Calculated properties

* Fe0.062Ga0.938P [F-43m], disordered solid solution: r2SCAN mixing energy per atom (ΔE_mix) 9.7 meV per atom, interaction parameter of mixing Ω_mix 0.332 eV per shared site, net spin magnetic moment per atom 0.00 Bohr magnetons per atom, density 4.10 g/cc, excess volume relative to Vegard's law 0.8 %
* Ti0.5V0.5O2 [Pnma], disordered solid solution: r²SCAN+U mixing energy per atom (ΔE_mix) 1.2 meV per atom, interaction parameter of mixing Ω_mix 0.014 eV per shared site, net spin magnetic moment per atom 0.17 Bohr magnetons per atom, density 4.07 g/cc, excess volume relative to Vegard's law 0.3 %
* La2MgRh0.75Ti0.25O6 [P2_1/c], disordered solid solution: r2SCAN mixing energy per atom (ΔE_mix) 0.5 meV per atom, interaction parameter of mixing Ω_mix 0.026 eV per shared site, net spin magnetic moment per atom 0.08 Bohr magnetons per atom, density 6.59 g/cc, excess volume relative to Vegard's law 0.0 %
* SrCo0.5Mo0.5O3 [Pm-3m], disordered solid solution: r²SCAN+U mixing energy per atom (ΔE_mix) -176.8 meV per atom, interaction parameter of mixing Ω_mix -3.536 eV per shared site, net spin magnetic moment per atom 0.28 Bohr magnetons per atom, density 5.70 g/cc, excess volume relative to Vegard's law 1.9 %
* In0.889Ga0.111Sb [F-43m], disordered solid solution: r²SCAN+rVV10 mixing energy per atom (ΔE_mix) 4.7 meV per atom, interaction parameter of mixing Ω_mix 0.095 eV per shared site, density 5.67 g/cc, excess volume relative to Vegard's law 0.0 %
* Ta0.75Ti2.25AlC2 [P6_3/mmc], disordered solid solution: r2SCAN mixing energy per atom (ΔE_mix) -27.1 meV per atom, interaction parameter of mixing Ω_mix -0.289 eV per shared site, density 6.36 g/cc, excess volume relative to Vegard's law 0.1 %
* Y0.125Sc0.875VO4 [I4_1/amd], disordered solid solution: r2SCAN mixing energy per atom (ΔE_mix) 4.0 meV per atom, interaction parameter of mixing Ω_mix 0.217 eV per shared site, density 3.84 g/cc, excess volume relative to Vegard's law 0.0 %
* Ca1.8Sr0.2CuO3 [Immm], disordered solid solution: r2SCAN mixing energy per atom (ΔE_mix) 6.0 meV per atom, interaction parameter of mixing Ω_mix 0.202 eV per shared site, net spin magnetic moment per atom 0.00 Bohr magnetons per atom, density 4.41 g/cc, excess volume relative to Vegard's law 0.1 %
* Sr0.967Ag0.033O [Fm-3m], random alloy: r2SCAN mixing energy per atom (ΔE_mix) 5.5 meV per atom, interaction parameter of mixing Ω_mix 0.341 eV per shared site, net spin magnetic moment per atom 0.02 Bohr magnetons per atom, density 5.08 g/cc, excess volume relative to Vegard's law 0.3 %
* Y0.75Sr0.25PtSn [Pnma], disordered solid solution: r2SCAN mixing energy per atom (ΔE_mix) 13.9 meV per atom, interaction parameter of mixing Ω_mix 0.222 eV per shared site, density 9.92 g/cc, excess volume relative to Vegard's law -0.1 %
* V1.333Ti3.667Te4 [I4/m], disordered solid solution: r2SCAN mixing energy per atom (ΔE_mix) 4.8 meV per atom, interaction parameter of mixing Ω_mix 0.044 eV per shared site, density 6.01 g/cc, excess volume relative to Vegard's law 1.2 %
* MgMo0.35W0.65O4 [P2/c], disordered solid solution: r2SCAN mixing energy per atom (ΔE_mix) -0.1 meV per atom, interaction parameter of mixing Ω_mix -0.004 eV per shared site, density 6.12 g/cc, excess volume relative to Vegard's law 0.0 %
* ZrO1.875S0.125 [P21/c], random alloy: r2SCAN mixing energy per atom (ΔE_mix) 71.4 meV per atom, interaction parameter of mixing Ω_mix 1.828 eV per shared site, density 5.68 g/cc, excess volume relative to Vegard's law -0.5 %
* NiMn0.5Ti0.5O3 [R-3], disordered solid solution: r²SCAN+U mixing energy per atom (ΔE_mix) 12.0 meV per atom, interaction parameter of mixing Ω_mix 0.241 eV per shared site, net spin magnetic moment per atom 0.10 Bohr magnetons per atom, density 5.36 g/cc, excess volume relative to Vegard's law 0.0 %
* Al2.5Ir1.5C3 [R-3m], random alloy: r2SCAN (remark: The cell didn't keep the structure that is given, since its atoms lie 0.32 Å (rms) from their sites, so its values are those of a distorted form) mixing energy per atom (ΔE_mix) 141.9 meV per atom, interaction parameter of mixing Ω_mix 1.059 eV per shared site, net spin magnetic moment per atom 0.00 Bohr magnetons per atom, density 7.74 g/cc, excess volume relative to Vegard's law 1.7 %
* Rh0.125Zr2.875N4 [Pnma], disordered solid solution: r2SCAN mixing energy per atom (ΔE_mix) 16.0 meV per atom, interaction parameter of mixing Ω_mix 0.933 eV per shared site, net spin magnetic moment per atom 0.00 Bohr magnetons per atom, density 6.38 g/cc, excess volume relative to Vegard's law -0.2 %
* CdTe0.1S0.9 [P6_3mc], disordered solid solution: r²SCAN+rVV10 mixing energy per atom (ΔE_mix) 10.6 meV per atom, interaction parameter of mixing Ω_mix 0.237 eV per shared site, density 4.95 g/cc, excess volume relative to Vegard's law -0.2 %
* Ga0.892Al0.108P [F-43m], disordered solid solution: r2SCAN mixing energy per atom (ΔE_mix) 1.1 meV per atom, interaction parameter of mixing Ω_mix 0.023 eV per shared site, density 3.93 g/cc, excess volume relative to Vegard's law 0.0 %
* Sr0.25Ca0.75Rh2Ge2 [I4/mmm], disordered solid solution: r2SCAN mixing energy per atom (ΔE_mix) 2.9 meV per atom, interaction parameter of mixing Ω_mix 0.078 eV per shared site, density 7.38 g/cc, excess volume relative to Vegard's law -0.1 %
* Y0.5Mn0.5CoGe [Pnma], disordered solid solution: r2SCAN mixing energy per atom (ΔE_mix) 62.0 meV per atom, interaction parameter of mixing Ω_mix 0.744 eV per shared site, density 7.21 g/cc, excess volume relative to Vegard's law 2.1 %
* Ni0.254Co0.746 [Fm-3m], random alloy: r2SCAN mixing energy per atom (ΔE_mix) 10.7 meV per atom, interaction parameter of mixing Ω_mix 0.056 eV per shared site, net spin magnetic moment per atom 1.55 Bohr magnetons per atom, density 9.15 g/cc, excess volume relative to Vegard's law -0.7 %
* Mg0.625Zn0.375GeP2 [I-42d], disordered solid solution: r2SCAN mixing energy per atom (ΔE_mix) 10.6 meV per atom, interaction parameter of mixing Ω_mix 0.181 eV per shared site, density 3.41 g/cc, excess volume relative to Vegard's law 0.0 %
* Ti5Ge2.25Ga0.75 [P6_3/mcm], disordered solid solution: r2SCAN mixing energy per atom (ΔE_mix) -6.9 meV per atom, interaction parameter of mixing Ω_mix -0.098 eV per shared site, net spin magnetic moment per atom 0.01 Bohr magnetons per atom, density 5.86 g/cc, excess volume relative to Vegard's law -0.1 %
* Zn0.5Ni1.5P2O7 [C2/m], disordered solid solution: r²SCAN+U mixing energy per atom (ΔE_mix) -2.5 meV per atom, interaction parameter of mixing Ω_mix -0.072 eV per shared site, net spin magnetic moment per atom 0.00 Bohr magnetons per atom, density 4.14 g/cc, excess volume relative to Vegard's law 1.6 %